Crystal  Functional  Remark  Result
single Mg adatom on the Re(0001) surface  RPBE  the same calculation in r2SCAN+rVV10 missed its lab check on metal adatoms  ΔE_ads from the free atom (negative = exothermic) -1.871 eV
the gas-phase protolysis GaH(C2H5)2 + H2 → GaH2(C2H5) + C2H6  PW6B95-D3(BJ)//ωB97X-D3(BJ)  -  enthalpy change from reactants to products at 298 K -32.5 kJ/mol